{"formula": "the reaction O2* → 2 O* on Rh(111) precovered with 1.9 acac per nm²", "case": "1.57 nm² cell, acac: acetylacetonate", "xc": "rev-vdW-DF2", "remark": "this method missed its lab check on clean surfaces' barriers", "Ea from the adsorbed reactant [eV]": 0.08, "transition-state energy relative to the separately adsorbed products [eV]": 2.62}
{"formula": "gaseous GeCl(NH2)3", "xc": "PBE0-D3(BJ)", "dipole moment μ [D]": 0.39, "HOMO level [eV]": -7.79, "theoretical E_LUMO − E_HOMO [eV]": 7.18, "zero-point vibrational energy [kJ/mol]": 209.4, "standard absolute molar entropy, 298 K [J/(mol K)]": 374, "harmonic IR peak position of the most intense band [cm⁻¹]": 583}
{"formula": "dissociative attachment process e + IrOBr3 → O + IrBr3⁻ in the gas phase", "xc": "CCSD(T)//ωB97X-D3(BJ)", "remark": "not checked against measurements; a large triples correction; a ground state's spin is unsure", "thermochemical threshold at 0 K [eV]": 0.67}
{"formula": "unsupported (001) nanosheet comprising 6 cationic layers of t-Hf0.5Zr0.5O2 (P42/nmc)", "case": "indices in the a, b, c = 3.6, 3.6, 5.2 Å setting, Hf/Zr alternating plane by plane, after adsorption of 1 H2O per side per 26 Å² cell", "xc": "r2SCAN on r2SCAN+rVV10 geometries", "remark": "the same calculation in r2SCAN+rVV10 missed its lab check; the film left that phase as it relaxed, and what it became depends on the search", "mean H2O uptake energy per molecule, relative to the adsorbate-free film (negative if downhill) [eV]": -1.996}